Computed values

* InGaZnO4 (amorphous), O atom (bonded to 2 In, 1 Ga and 1 Zn; 3.19 Å from the defect) at an O vacancy holding two H (charge 0; as two H on metals; the missing O was bonded to 1 In and 2 Ga; nearest metals Ga at 2.0 Å, Ga at 2.0 Å, In at 2.4 Å, Zn at 2.9 Å and Zn at 3.0 Å): LAK on r2SCAN geometries (remark: such values missed their lab check; a learned potential made the glass) NQCC C_Q for ¹⁷O -1.67 MHz
* Ru(0001)-(2×2) with 0.25 ML of O in hcp sites, surface Ru atom (bonded to O and 9 Ru, and to Cl of the adsorbate; 1.1 Å below the adsorbate-free surface's top heavy atom; one of 4 alike) beside reacted PCl3 (split into ClP (on O and Ru) and 2 × Cl (on Ru)), surface coverage 0.99 nm⁻²: RPBE ΔSCF on r2SCAN+rVV10 geometries (remark: its lab check passed, but had no case like this; other products may be lower) Ru 3d5/2 core-level binding energy relative to EF (calibrated against one experimental peak) 280.11 eV, ΔBE(Ru 3d5/2) vs. the substrate peak 0.12 eV
* neutral Rb atom interacting with a neutral Cs atom in vacuum, lowest potential curve found, separated-atom asymptote set to zero: scalar-relativistic MP2 (remark: not checked against measurements) V(r = 0.9 Å) 403.2 eV, V(r = 1 Å) 274.3 eV, V(r = 1.1 Å) 193.0 eV, V(r = 1.2 Å) 138.2 eV, V(r = 1.3 Å) 99.69 eV, V(r = 1.4 Å) 72.96 eV
* CH3/TiSi(210) (Si termination, lattice parameters b < c < a): optB88-vdW//rev-vdW-DF2 (remark: the same calculation in rev-vdW-DF2 missed its lab check) chemisorption or physisorption energy (negative if bound) -1.98 eV, energy of formation from CH4(g) and H2(g) 0.43 eV
* the reaction SiF3N(CH3)2* → SiF2N(CH3)2* + F* on Si-terminated PtSi(011) (axes b < a < c): r2SCAN+rVV10//rev-vdW-DF2 (remark: the same calculation in rev-vdW-DF2 missed its lab check) activation energy (Ea) relative to the adsorbed reactant state 0.47 eV, transition-state level on the energy profile, with the gas-phase reactant as zero -0.62 eV
* Ruddlesden-Popper Sr5Ti4O13, (001) film clamped to the lattice of SrMoO3, space group Cmc21, the ideal Ruddlesden-Popper cell's axes a ≤ b: PBEsol (remark: not checked against measurements) mean Ti polar displacement along the a axis 0.088 Å, mean Ti polar displacement ⟨ub⟩ 0.088 Å, average Ti polar off-centering along c 0.000 Å
* otherwise clean silicon(001)-2×1 with one germanium atom in the nearest like top site not bonded to the site, reaction SiH3* → SiH2* + H* (decomposition of an adsorbed fragment; the group's H moves to a surface Si atom that is three or more bonds from its site, and its Si atom bonds to a surface Ge atom that is two bonds from its site) at the two atoms of one dimer (Si-SiH3 and Si-H), A = 2.36 nm² per surface cell: r2SCAN+rVV10 (remark: a structure isn't fully relaxed) ΔZPE‡ -0.11 eV
* α-cristobalite SiO2(101) with 4.9 F per nm², surface F atom (bonded to Si, and to Hf of the adsorbate; level with the adsorbate-free surface's top heavy atom) beside intact adsorbed HfCl4, coverage 0.61 per nm²: r2SCAN ΔSCF on r2SCAN+rVV10 geometries (remark: its lab check passed, but had no case like this) binding energy Eb of the fluorine 1s level with respect to the vacuum level of the surface without adsorbates (calibrated to one measured line) 693.71 eV
* bare Mo(110), H2 adsorbed on a full inhibitor layer of diethyl sulfide (bound by Et2S → C2H5S* + C2H5*; 2.6 per nm²), 1.54 nm² cell: RPBE//r2SCAN+rVV10 (remark: r2SCAN+rVV10 missed its lab check on layers' densities and losses; the reference surface relaxed to a lower form) non-dissociative adsorption energy (negative if bound) -0.04 eV
* beta-gallium oxide (space group C2/m), V_Ga–Ge_Ga pair, charge 0, spin 1, on the Ga site with 4 O at a mean 1.84 Å and the Ga site with 4 O at a mean 1.84 Å, about C2h symmetry: r2SCAN on HSE06 geometries N↑ − N↓ summed over all Ga atoms -0.04 electrons, N↑ − N↓ summed over all Ge atoms 0.00 electrons, N↑ − N↓ summed over all O atoms 2.04 electrons
* AlH3(NMe3) adsorbed on bare RuAl(110), coverage 1.00 per nm², intact: r2SCAN+rVV10 (remark: partly dissociated, with a bond stretched by over 18%) shortest bond from adsorbate Al to surface Ru 2.52 Å, shortest bond from adsorbate H to surface Ru 1.66 Å, largest change in d(Al–H) from the free to the adsorbed molecule 0.333 Å, largest change in d(Al–N) from the free to the adsorbed molecule 0.047 Å
* wurtzite ZnO(10-10) (initially clean) at a coverage of 3.0 HF/nm², surface area of 1.34 nm² per cell: HSE06//r2SCAN+rVV10 change in vacuum level on surface modification, aligned to the potential in the slab interior 1.21 eV